Simulation summary

Task: estimate the PBEsol result for the CoPdNi$_2$ (11$\bar{2}$0) surface in No. 187 (5.1 Å slab).
Answer: surface energy 2.32 J/m^2

Q: What does PBEsol+D3 give for the (100) surface of BaMgO2 in P4/nmm (7.8 Å film) (remark: doubtful: it includes the strain energy of another functional's geometry)?
A: The surface energy is 1.12 J/m^2.